formula  space group  case  functional  theoretical band gap [eV]
SbAlTe3(100) slab  No. 2  slab thickness = 8.1 Å  N12-SX  1.83
ordered Cs0.2Rb0.8Br(110) slab  No. 139  slab thickness = 13.9 Å  SCAN+rVV10  4.68
Cs2ThI6  Fm-3m  (111) surface, 20.6 Å film  HSE03  3.87
Sc6Zr2O (scandium zirconium oxide)  No. 12  (100) surface, slab thickness = 5.8 Å  TM  0.00